La$_8$As$_4$P$_3$S (R$\bar{3}$m) | r2SCAN+rVV10 | EFG V$_{zz}$ (P): 0.40 ×10²¹ V/m² | η of the EFG at P: 0.44 | EFG V$_{zz}$ (S): -0.22 ×10²¹ V/m² | η of the EFG at S: 0.00 | S quadrupolar coupling magnitude: 0.376 MHz | max. NQR freq. (S): 0.188 MHz
Cr(NH3)2HP2O7·3H2O (P-1) | r2SCAN+U+rVV10 | elastic modulus c$_{45}$: -2.7 GPa | elastic modulus c$_{46}$: 0.8 GPa | elastic modulus c$_{56}$: 0.2 GPa
BaSn2O3 (Pca21) | r2SCAN + SOC | valence-band spin splitting Δ$_v$: 2 meV | magnitude of the conduction-band spin splitting: 21 meV
intermetallic ScPtZn$_2$ (Pmmn) | r2SCAN meta-GGA | density of states at the Fermi energy including spin-orbit interaction: 0.38 per eV per atom | E$_{coh}$ (SOC): 3.77 eV/atom